DFT results

When MoCl5 adsorbed on monoclinic HfO$_2$($\bar{1}$11) hydroxylated to 2.3 OH/nm² at terminal sites and 2.3 OH/nm² at bridging sites (lateral cell area: 1.31 nm²) is calculated with transition-state theory on optB88-vdW//r2SCAN+rVV10 (remark: not checked against measurements; includes a rearrangement of the surface), the Arrhenius desorption activation energy of the intact molecule at 250 °C is 2.86 eV, the log10 of the molecular desorption rate constant in s⁻¹ at 150 °C is -16.7, the log10 of the molecular desorption rate constant in s⁻¹ at 250 °C is -10.1, the log10 of the molecular desorption rate constant in s⁻¹ at 350 °C is -5.7 and the log10 of the molecular desorption rate constant in s⁻¹ at 450 °C is -2.6.

We ran transition-state theory on r2SCAN+rVV10 on the reaction C8H20NSi* + H2O → SiMe2(nBu)(NMe2) + OH* at a full inhibitor layer of butyl(dimethylamino)dimethylsilane (bound by SiMe2(nBu)(NMe2) → SiC8H20N* + ½ H2; 1.9 per nm²) on clean Ru(0001) surface (supercell area 1.57 nm², p$_{gas}$ = 10 Pa) (remark: this method missed its lab check on layers' densities and losses) and found that its Arrhenius E$_a$ of the reaction from the adsorbed state at 250 °C is 0.81 eV, its log10 of the first-order pre-exponential factor for reaction of the adsorbed species in s⁻¹ at 250 °C is 12.8, its log10 k$_{fwd}$ (k$_{fwd}$ in s⁻¹, adsorbed reactant) at 250 °C is 5.0, its lg(k$_{rev}$/s⁻¹), T = 250 °C is 6.4, its Arrhenius activation energy for product desorption into the gas phase at 250 °C is 1.13 eV and its base-10 logarithm of the Arrhenius A factor for release of the gaseous product from the surface, in s⁻¹, at 250 °C is 19.2.

We ran transition-state theory on r2SCAN+rVV10 on the reaction AlEt3 → C6H14Al* + H* (by C-H scission; AlEt3 = triethylaluminium) at a full inhibitor layer of butanethiol (bound by BuSH → C4H9S* + ½ H2; 6.1 per nm²) on clean Cu(111) surface (supercell area 1.48 nm², p$_{gas}$ = 10 Pa) (remark: not checked against measurements; a surface atom is drawn up, over an unknown barrier; from a constrained structure, not a true saddle; with estimated vibrations) and found that its log10 of the first-order pre-exponential factor for reaction of the adsorbed species in s⁻¹ at 250 °C is 12.5 and its log10 k$_{fwd}$ (k$_{fwd}$ in s⁻¹, adsorbed reactant) at 250 °C is -15.6.

When bis(1-dimethylamino-2-propoxo)nickel adsorbed on OH-terminated amorphous SiO$_2$ (4.1 OH nm⁻²) (lateral cell area: 1.45 nm²) is calculated with ωB97M-V//r2SCAN+rVV10 (remark: not checked against measurements; one patch of a glass that a learned potential made; the slab has a lower form), the adsorption energy of the intact molecule, negative when bound is -1.96 eV.

When the reaction [C6H6N]* + TiI4 → I* + [C6H6N]TiI3* at a full inhibitor layer of aniline (bound by aniline → C6H6N* + ½ H2; 4.5 per nm²) on clean TiN(100) (lateral cell area: 1.78 nm²) is calculated with rev-vdW-DF2//r2SCAN+rVV10 (remark: not checked against measurements; a higher saddle may lie on the way; from a constrained structure, not a true saddle), the saddle-point energy relative to the isolated reactants is 1.95 eV and the E$_a$ from the adsorbed state is 2.40 eV.

We ran transition-state theory on rev-vdW-DF2//r2SCAN+rVV10 on the reaction Ru(EtCp)2 → C14H17Ru* + H* (by C-H scission, on the surface's metal atoms; Ru(EtCp)2 = bis(ethylcyclopentadienyl)ruthenium) at a full inhibitor layer of aniline (bound by aniline → C6H6N* + ½ H2; 3.5 per nm²), less one molecule per cell, on W(110) + (2×1)-O(3-fold hollow) at θ = 1/2 (supercell area 1.70 nm², p$_{gas}$ = 10 Pa) (remark: not checked against measurements; with estimated vibrations) and found that its Arrhenius E$_a$ of the reaction from the adsorbed state at 250 °C is 1.18 eV, its log10 k$_{fwd}$ (k$_{fwd}$ in s⁻¹, adsorbed reactant) at 250 °C is 2.1, its lg(k$_{rev}$/s⁻¹), T = 250 °C is 3.7 and its log10 of the reactive sticking probability at 250 °C is -7.8.